Calculations on anatase TiO2 with 4 Ga for Ti and 2 O vacancies in 8 formula units (lowest arrangement found, stress-free, space group P1, the ideal anatase cell's axes a ≤ b) with LDA (remark: the same calculation in PBEsol on the r2SCAN+rVV10 structure missed its lab check; the anatase cell is probably only metastable; the anatase cell is partly reconstructed) yield an ion-clamped dielectric constant in the a direction of 4.70, a high-frequency dielectric constant along b of 4.89 and a c-axis electronic dielectric constant of 5.24.
Calculations on SrTiO3 (perovskite) (film orientation: (001), in-plane lattice: clamped to CaRuO3, space group: I4cm, axes: pseudocubic with a ≤ b) with LDA (remark: the same calculation in PBEsol on the r2SCAN+rVV10 structure missed its lab check) yield an ion-clamped dielectric constant in the a direction of 6.30, a high-frequency dielectric constant along b of 6.30 and a c-axis electronic dielectric constant of 5.96.